DFT results

Crystal & Case & Method & Remark & Mean length of the Se atom's bonds to the host (in the third atomic layer (a fourfold site)) [Å] & Mean length of the Se atom's bonds to the host (in the third atomic layer (a threefold site next to one anion)) [Å] \\
\hline
clean GaAs(001) with the β2(2×4) reconstruction & neutral Se atom on As's site, 2.55 nm² cell & r2SCAN+rVV10 & includes a rearrangement of the surface; the reference has a trapped carrier, so it depends on that one's depth & 2.52 & 2.37 \\